DFT results

1. GeHf3O8 (space group P-4m2, tetragonal), neutral Ge on the Hf site (site 1 of 2), 24 atoms per supercell: PBEsol mean radial shift ⟨Δr⟩ of the defect's first neighbours (negative if inward) -0.165 Å, maximum displacement of a host atom from its unrelaxed position 0.166 Å
2. WMoSe3Te (space group P3m1), neutral Se-on-Te antisite, 24-atom cell: r²SCAN+D3(BJ) mean radial shift ⟨Δr⟩ of the defect's first neighbours (negative if inward) -0.033 Å, maximum displacement of a host atom from its unrelaxed position 0.034 Å